Simulation summary

| Compound | Space group | Case | Theory | Remark | Result |
|---|---|---|---|---|---|
| L12 TiAl3 | Pm-3m | +1.5% shear strain between [110] and [001] | r2SCAN meta-GGA | without LO-TO splitting | maximum zone-center phonon frequency (no LO-TO splitting) 363 cm⁻¹ |
| NiAs-type AlP | - | at 8 gigapascals | r2SCAN meta-GGA | - | electronic density of states near the Fermi level (within about 0.2 eV) 0.112 states/eV per atom |
| HgZnTe2 | Pmc21 | - | GGA-PBEsol | - | volume 31 Å^3/atom |
| Y3N2 | R-3m | - | HSE06 hybrid DFT | - | volume 18 Å^3/atom |
| stannite Cu2ZnGeSe4 | I-42m | (001) biaxial strain, ε∥ = +2%, ε⊥ = 0 | GGA-PBEsol | without LO-TO splitting | maximum zone-center phonon frequency (no LO-TO splitting) 246 cm⁻¹ |
| RuPt2Cd | P4/mmm | - | HSE06 hybrid DFT | doubtful: it includes the strain energy of another functional's geometry | formation energy -0.1 eV/atom |
| MgAg2Al2 | C2/m | - | r2SCAN meta-GGA | - | lowest zone-centre optic mode frequency (negative when imaginary) 68.76 cm⁻¹ |
| BeSe | P-3m1 | - | rev-vdW-DF2 | - | E − EZB 107.5 meV atom⁻¹ |